With r2SCAN with a full core hole, we obtain for an O atom (neighbours Ga at 1.84 Å (which has 4 O), Ga at 1.88 Å (3 O), In at 2.07 Å (5 O); 2.97 Å from the defect) at an O vacancy (charge 0; the missing O was bonded to 1 In, 1 Ga and 1 Zn; nearest metals Ga at 1.5 Å, Zn at 1.7 Å, In at 2.3 Å, Zn at 3.0 Å and Zn at 3.2 Å) in low-density amorphous InGaZnO$_{4}$ (5.24 g/cm³) (remark: such values missed their lab check; a learned potential made the glass; the structure isn't a minimum in HSE06) a ΔE$_{onset}$ (O K-edge XAS, relative to the same atom without the defect) of -0.56 eV and a shift in the center of gravity of the O K-edge absorption relative to the same atom without the defect of -0.01 eV. With r2SCAN with a full core hole, we obtain for an O atom (neighbours Ga at 1.91 Å (which has 5 O), Zn at 1.97 Å (4 O), Ga at 1.98 Å (4 O), In at 2.23 Å (6 O); 2.34 Å from the defect) at an O vacancy (charge 0; the missing O was bonded to 1 In, 2 Ga and 1 Zn; nearest metals In at 1.6 Å, Ga at 1.6 Å, Ga at 2.7 Å, Zn at 3.1 Å and Ga at 3.2 Å) in a-InGaZnO (In:Ga:Zn = 3:2:1) (remark: such values missed their lab check; a learned potential made the glass; the structure isn't a minimum in HSE06) a ΔE$_{onset}$ (O K-edge XAS, relative to the same atom without the defect) of -0.27 eV and a shift in the center of gravity of the O K-edge absorption relative to the same atom without the defect of -0.01 eV.